Computed values

When Al3N2As [P63mc] is calculated with LDA, the electronic density of states near the Fermi level (within about 0.4 eV) is 0.127 states/eV per atom.

We ran r2SCAN+SOC on TiTa2B4 [Immm] and found that its electronic density of states near the Fermi level (within about 0.4 eV) is 0.181 states/eV per atom.

When V8Ga4B3C [R3m] is calculated with MS-B86bl, the electronic density of states near the Fermi level (within about 0.4 eV) is 0.480 states/eV per atom.

We ran HSE06 on VCr$_{2}$Pt$_{8}$ [Immm] and found that its electronic density of states near the Fermi level (within about 0.4 eV) is 0.462 states/eV per atom, its spin polarization ratio near the Fermi energy is 17.14 % and its highest spin magnetic moment among all atomic sites is 3.353 μB.

When ordered ZrPtSe$_{3.5}$Te$_{0.5}$ [P3m1] is calculated with r²SCAN, the electronic density of states near the Fermi level (within about 0.4 eV) is 0.187 states/eV per atom.

We ran r2SCAN+SOC on a Cu atom occupying a Rh lattice site in LaRhNiAl$_{2}$ [Cmme] (1 in 6) and found that its electronic density of states near the Fermi level (within about 0.4 eV) is 0.639 states/eV per atom.

When a Cd atom occupying an In lattice site in antiperovskite La$_{3}$InO [Pm$\bar{3}$m] (1 in 8) is calculated with r²SCAN, the electronic density of states near the Fermi level (within about 0.4 eV) is 0.643 states/eV per atom.

We ran r2SCAN+SOC on Ca$_{2}$Pd$_{2}$Cu$_{4}$P$_{5}$ [I4/mmm] and found that its electronic density of states near the Fermi level (within about 0.4 eV) is 0.279 states/eV per atom.